Calculated properties

Al4CoRu3, slab model of the (100) surface, thickness ≈ 8 Å, indexed as {110} in the underlying cubic cell, Ni substituted for the outermost Al | PBEsol (remark: doubtful) | work function φ 5.05 eV
InAuPd3(100) slab (Cmcm, No. 63), 9.2 Å slab | r2SCAN | work function φ 4.80 eV
ZrRuNiIn (F-43m), (110) surface, 4.5 Å film | PBEsol | work function φ 4.09 eV
AlPdZr2, slab model of the (110) surface, roughly 11 Å in thickness, outermost Al sites occupied by Ga | HISS | work function φ 3.86 eV
Pd8Zn2Sb (C2/m), (110) surface, 11.6 Å film | optPBE-vdW | work function φ 4.82 eV
AuPt2(100) slab (I4/mmm, No. 139), 4.2 Å slab | r2SCAN | work function φ 5.12 eV
Mo2Ti3, slab model of the (0001) surface, roughly 9 Å in thickness, corresponding to a {111} face of the cubic parent | HSE06 | work function φ 3.63 eV
Ir5Ti(100) slab (Cmmm, No. 65), 7.6 Å slab | r2SCAN+SOC | work function φ 5.04 eV
AlHfC2(110) slab (P4/mmm, No. 123), 6.8 Å slab | HSE06 | work function φ 4.63 eV
CsCl-type TlLa(110) slab, 5.5 Å slab | LDA | work function φ 3.26 eV
B31 nickel monosilicide(001) slab, 8.3 Å slab | PBEsol | work function φ 4.45 eV [experiment: NiSi (Pnma): work function = 4.82 eV]
Ag3Au4Pd, slab model of the (100) surface, approximately 10 Å in thickness, {110}-oriented in the parent tetragonal frame, cadmium in place of the outermost silver | HSE06 | work function φ 4.45 eV